an isolated pair of neutral Co and Lu atoms, lowest electronic state found, relative to the separate atoms / scalar-relativistic Hartree-Fock (remark: not checked against measurements) / interaction energy (1.3 Å apart): 31.19 eV / interaction energy (1.4 Å apart): 20.86 eV / interaction energy (1.5 Å apart): 14.92 eV / interaction energy (1.6 Å apart): 11.16 eV / interaction energy (1.8 Å apart): 6.046 eV / interaction energy (2 Å apart): 3.129 eV
isolated neutral He–W diatomic system, lowest potential curve found, separated-atom asymptote set to zero / scalar-relativistic r²SCAN (remark: not checked against measurements) / interaction energy (0.35 Å apart): 673.4 eV / interaction energy (0.4 Å apart): 476.5 eV / interaction energy (0.45 Å apart): 344.1 eV / interaction energy (0.5 Å apart): 252.7 eV
isolated neutral Si–Os diatomic system, lowest potential curve found, separated-atom asymptote set to zero / scalar-relativistic Hartree-Fock (remark: not checked against measurements) / interaction energy (0.6 Å apart): 833.7 eV / interaction energy (0.7 Å apart): 494.0 eV / interaction energy (0.8 Å apart): 305.5 eV
isolated neutral Li–Cs diatomic system, lowest potential curve found, separated-atom asymptote set to zero / scalar-relativistic PBE0 (remark: not checked against measurements) / interaction energy (2.4 Å apart): 0.763 eV / interaction energy (2.6 Å apart): 0.294 eV / interaction energy (2.8 Å apart): -0.057 eV / interaction energy (3 Å apart): -0.307 eV
isolated neutral F–Os diatomic system, lowest potential curve found, separated-atom asymptote set to zero / scalar-relativistic r²SCAN (remark: not checked against measurements; lacks spin-orbit coupling, which matters here) / interaction energy (1.4 Å apart): 1.895 eV / interaction energy (1.5 Å apart): -1.613 eV / interaction energy (1.6 Å apart): -3.456 eV
an isolated pair of neutral Y and Te atoms, lowest electronic state found, relative to the separate atoms / scalar-relativistic Hartree-Fock (remark: not checked against measurements) / interaction energy (2.4 Å apart): -1.690 eV
isolated neutral P–Hg diatomic system, lowest potential curve found, separated-atom asymptote set to zero / scalar-relativistic LDA (remark: not checked against measurements) / interaction energy (1.2 Å apart): 54.31 eV / interaction energy (1.3 Å apart): 34.88 eV / interaction energy (1.4 Å apart): 22.28 eV / interaction energy (1.5 Å apart): 14.00 eV / interaction energy (1.6 Å apart): 8.556 eV / interaction energy (1.8 Å apart): 2.720 eV
isolated neutral P–Pb diatomic system, lowest potential curve found, separated-atom asymptote set to zero / scalar-relativistic r²SCAN (remark: not checked against measurements; lacks spin-orbit coupling, which matters here) / interaction energy (1 Å apart): 146.4 eV / interaction energy (1.1 Å apart): 94.74 eV / interaction energy (1.2 Å apart): 62.13 eV / interaction energy (1.3 Å apart): 40.76 eV / interaction energy (1.4 Å apart): 26.35 eV / interaction energy (1.5 Å apart): 16.48 eV